Computed values

1. an isolated pair of neutral Ne and Co atoms, lowest electronic state found, relative to the separate atoms: scalar-relativistic MP2 (remark: not checked against measurements; less sure, as one determinant describes the pair poorly) energy relative to the separated atoms at R = 1.6 Å 2.854 eV, energy relative to the separated atoms at R = 1.8 Å 1.301 eV